Computed values

| Compound | Symmetry | Case | Theory | Remark | Electron affinity [eV] |
|---|---|---|---|---|---|
| YScCu2O4(11-20) slab | #164 | 6.7 Å thick film | r²SCAN | - | 1.68 |
| Ga2AsBi(110) slab | #122 | 6.4 Å thick film | EV93 | - | 3.98 |
| InSbSe3 | - | two-dimensional structure | HSE | - | 4.66 |
| CoOsF6(11-20) slab | #148 | 5.2 Å thick film | HSE | - | 5.86 |
| Sr2Cu2ZnO2S2(100) slab | #139 | 7.9 Å thick film | LDA | - | 3.85 |
| Ag2SiSe3 | Cmc21 | (100) surface, 6.0 Å film | revTPSS | - | 3.78 |
| Mg2VBr6 | #12 | two-dimensional structure, number of layers: 1 | rev-vdW-DF2 | - | 3.50 |
| HgGeS | - | (11-20) surface slab, film thickness ~9 Å | HSE | doubtful: this k-mesh is coarse for a metal | 4.22 |
| Pb3Zn2S2Te3(010) slab | #8 | 4.1 Å thick film | HISS+SOC | - | 3.72 |
| KPtO6I | P312 | (11-20) surface, 7.8 Å film | GGA-PBEsol | - | 5.87 |
| PbAt2 | #166 | two-dimensional structure, number of layers: 1 | LDA | - | 4.17 |
| RbNaSe(100) slab | #129 | 7.2 Å thick film | HSE | - | 1.98 |
| Cd3HgS2Te2(11-20) slab | #156 | 6.5 Å thick film | r2SCAN+D3(BJ) | - | 3.83 |
| Ba2CaS3(010) slab | #71 | 12.3 Å thick film | LDA | - | 1.95 |
| Hf3S5Te | #157 | two-dimensional structure, number of layers: 1 | HSE06+D3 | - | 4.77 |
| Na2TiO3 | - | (001) surface slab, film thickness ~8 Å | HSE | - | 1.21 |
| Hf3S3Se2Te | - | neutral S-on-Se antisite in a sheet, 36-atom cell | HSEsol | doubtful | 4.83 |
| VPtSe4 | - | phosphorus substituting for selenium (site 3 of 4) in a sheet, dopant: P, 12.5% | LDA+U | - | 5.05 |
| InAl2PSb2 | P3m1 | (11-20) surface, 6.4 Å film | r²SCAN | - | 4.71 |
| MgBe2N2(10-11) slab | #164 | 11.4 Å thick film | HISS | - | 0.86 |
| Ga3AlAs3Sb(11-20) slab | #160 | 8.2 Å thick film | HSE | - | 3.82 |
| baddeleyite-type TaNO(100) slab | - | 14.7 Å thick film | HSEsol | - | 4.99 |
| ScBiO3(010) slab | #14 | 11.1 Å thick film | GGA-PBEsol | - | 3.58 |
| In2Ga2P3As | - | (11-20) film, about 10 Å thick (on the ordered crystal's own axes), with N for the outermost As | HSE | - | 3.64 |